Simulation summary

We ran hybrid DFT (HSE06) on Co₆CaSb₄ (P6̄m2) and found that its density of states within about 0.4 eV of the Fermi level is 0.233 states/eV per atom, its spin polarisation near the Fermi level is 21.39 % and its largest spin moment on one atom is 1.775 μB. We ran DFT (r2SCAN) on GeCr2VSe6 (R3) and found that its density of states within about 0.4 eV of the Fermi level is 0.332 states/eV per atom, its spin polarisation near the Fermi level is 38.03 % and its largest spin moment on one atom is 3.050 μB. When La substituting for Sr in SrPdAg4 (F-43m) (1 in 4) is calculated with mBEEF (remark: doubtful: the average over energy may be far from the value at the Fermi level itself, and can even change the other way), the density of states within about 0.4 eV of the Fermi level is 0.323 states/eV per atom. When Ga substituting for Si (9-fold site) in Nb5Si3 (Fmmm) (1 in 12) is calculated with DFT (PBEsol), the density of states within about 0.4 eV of the Fermi level is 0.400 states/eV per atom.